{"formula": "an O vacancy near the interface of SiO2 on the polar faces of Al0.25Ga0.75N", "case": "5.9 Å into the amorphous SiO2 from interface 1, the metal face, (0001), of Al0.25Ga0.75N against SiO2, total charge 0, reaction: among the atoms of Si-Si + H2, a step that breaks H-H and forms Si-H and Si-H", "xc": "HSE06", "remark": "one path at one site in one model; a more direct path may be much lower; may include a change elsewhere in the stack; not checked against measurements", "ΔETS vs. neutral site + H2(g) [eV]": 1.80}